Calculated properties

monoclinic SrPdO3 (space group C2/m) (+2% biaxial strain in the (010) plane, other dimensions held) was studied in DFT-r2SCAN, where its average nearest-neighbor distance ⟨dNN⟩ equals 2.128 Å, its shortest Pd nearest-neighbour distance equals 2.003 Å and its longest Pd–X distance (X = first-shell neighbor) equals 2.039 Å.
Within DFT-PBEsol, rhombohedral Li4SrAs2 (space group R-3m) (on the lattice of Li4SrP2) is found to have an average nearest-neighbor distance ⟨dNN⟩ of 2.594 Å and an average nearest-neighbor distance at the 7-coordinate As site of 2.590 Å.
Within DFT-r2SCAN, monoclinic Li2CrOF5 (space group Cm) (on the lattice of Li2MoOF5) is found to have an average nearest-neighbor distance ⟨dNN⟩ of 1.805 Å and an avg. 1NN shell distance (Cr site) of 1.557 Å.
Within DFT-r2SCAN, tetragonal HfSn3O8 (space group P-4m2) (-1.5% uniaxial strain along [001], other dimensions held) is found to have an average nearest-neighbor distance ⟨dNN⟩ of 2.046 Å, a shortest Hf nearest-neighbour distance of 2.058 Å and a longest Hf–X distance (X = first-shell neighbor) of 2.124 Å.
Within DFT-r2SCAN, tetragonal Ba4GeP (space group P4/mmm) (+3.6% shear strain between [110] and [001]) is found to have an average nearest-neighbor distance ⟨dNN⟩ of 3.356 Å, a shortest P nearest-neighbour distance of 3.346 Å and a longest P–X distance (X = first-shell neighbor) of 3.397 Å.
Within DFT-r2SCAN, rhombohedral Mo2Ti3Mn (space group R-3m) (on the lattice of Ta2Ti3Mn) is found to have an average nearest-neighbor distance ⟨dNN⟩ of 2.542 Å and an average nearest-neighbor distance at the 16-coordinate Mo site of 3.056 Å.
tetragonal Y4ZrCu (space group P4/mmm) (on the lattice of Sc4ZrCu) was studied in DFT-r2SCAN, where its average nearest-neighbor distance ⟨dNN⟩ equals 2.989 Å and its avg. 1NN shell distance (Y site) equals 3.155 Å.
Within DFT-r2SCAN, rhombohedral BaLaTe2 (space group R-3m) (+2% biaxial strain in the (0001) plane, other dimensions held) is found to have an average nearest-neighbor distance ⟨dNN⟩ of 3.371 Å, a shortest La nearest-neighbour distance of 3.322 Å and a longest La–X distance (X = first-shell neighbor) of 3.322 Å.
Within DFT-r2SCAN, rhombohedral Mg4SeTe3 (space group R3m) (-2.4% biaxial strain in the (0001) plane, other dimensions held) is found to have an average nearest-neighbor distance ⟨dNN⟩ of 2.670 Å, a shortest Te nearest-neighbour distance of 2.728 Å and a longest Te–X distance (X = first-shell neighbor) of 2.761 Å.
Within DFT-r2SCAN, MgCaO2 (space group Pmmn) (on the lattice of MgCdO2) is found to have an average nearest-neighbor distance ⟨dNN⟩ of 2.153 Å and an average nearest-neighbor distance at the 6-coordinate Ca site of 2.321 Å.
orthorhombic boron nitride (space group Fmm2) (+6.75% shear strain between [001] and [100]) was studied in r2SCAN+rVV10, where its average nearest-neighbor distance ⟨dNN⟩ equals 1.419 Å, its shortest N nearest-neighbour distance equals 1.419 Å and its longest N–X distance (X = first-shell neighbor) equals 1.470 Å.
Within r2SCAN+D3(BJ), monoclinic Hf2ZrS2Se4 (space group C2/m) (-3% biaxial strain in the (001) plane, other dimensions held) is found to have an average nearest-neighbor distance ⟨dNN⟩ of 2.592 Å, a shortest Hf nearest-neighbour distance of 2.518 Å and a longest Hf–X distance (X = first-shell neighbor) of 2.649 Å.
Within r2SCAN+rVV10, monoclinic PtPdS4 (space group P21/c) (on the lattice of PtPdSe4) is found to have an average nearest-neighbor distance ⟨dNN⟩ of 2.231 Å and an average nearest-neighbor distance at the 3-coordinate S site of 2.312 Å.
cubic mercury sulfide (space group Fm-3m) (on the lattice of PbS) was studied in r2SCAN+rVV10, where its average nearest-neighbor distance ⟨dNN⟩ equals 2.971 Å and its average nearest-neighbor distance at the 6-coordinate Hg site equals 2.971 Å.
Within DFT-PBEsol, BaSrBi10 (space group C2/m) (+6.75% shear strain between [010] and [100]) is found to have an average nearest-neighbor distance ⟨dNN⟩ of 3.214 Å, a shortest Sr nearest-neighbour distance of 3.441 Å and a longest Sr–X distance (X = first-shell neighbor) of 4.293 Å.
monoclinic AuPt2 (space group C2/m) (on the lattice of AuCu2) was studied in DFT-PBEsol (remark: doubtful), where its average nearest-neighbor distance ⟨dNN⟩ equals 2.597 Å and its average nearest-neighbor distance at the 12-coordinate Pt site equals 2.662 Å.
monoclinic gallium monochloride (space group C2/m) (+2.4% shear strain between [100] and [010]) was studied in HSE06+D3, where its average nearest-neighbor distance ⟨dNN⟩ equals 2.407 Å, its shortest Cl nearest-neighbour distance equals 2.407 Å and its longest Cl–X distance (X = first-shell neighbor) equals 2.408 Å.
Within DFT-r2SCAN, cubic LiPdP (space group F-43m) (on the lattice of CuPdP) is found to have an average nearest-neighbor distance ⟨dNN⟩ of 2.417 Å and an average nearest-neighbor distance at the 4-coordinate Li site of 2.417 Å.
tetragonal VTa2NbC4 (space group P4/mmm) (on the lattice of TiTa2NbC4) was studied in DFT-r2SCAN, where its average nearest-neighbor distance ⟨dNN⟩ equals 2.162 Å and its average nearest-neighbor distance at the 6-coordinate V site equals 2.197 Å.
orthorhombic SnGe2Si5 (space group Pmm2) (-3.6% biaxial strain in the (100) plane, other dimensions held) was studied in DFT-r2SCAN, where its average nearest-neighbor distance ⟨dNN⟩ equals 2.358 Å, its shortest Ge nearest-neighbour distance equals 2.347 Å and its longest Ge–X distance (X = first-shell neighbor) equals 2.368 Å.
Within HSE06+D3, Au2Ga2Se3S (space group Pm) (on the lattice of Au2Al2Se3S) is found to have an average nearest-neighbor distance ⟨dNN⟩ of 2.367 Å and an average nearest-neighbor distance at the 4-coordinate Ga site of 2.399 Å.
Within r2SCAN+rVV10, trigonal Ti2Sn2PtS10 (space group P-3m1) (on the lattice of Zr2Sn2PtS10) is found to have an average nearest-neighbor distance ⟨dNN⟩ of 2.500 Å and an average nearest-neighbor distance at the 6-coordinate Ti site of 2.478 Å.
HgZn5S4Te2 (space group R3) (+1.5% shear strain between [11-20] and [0001]) was studied in DFT-HSE06, where its average nearest-neighbor distance ⟨dNN⟩ equals 2.416 Å, its shortest Zn nearest-neighbour distance equals 2.330 Å and its longest Zn–X distance (X = first-shell neighbor) equals 2.665 Å.
Within DFT-HSE06, tetragonal Sr2IrH5 (space group I4mm) (+3.6% uniaxial strain along [001], other dimensions held) is found to have an average nearest-neighbor distance ⟨dNN⟩ of 1.938 Å, a shortest Ir nearest-neighbour distance of 1.681 Å and a longest Ir–X distance (X = first-shell neighbor) of 1.754 Å.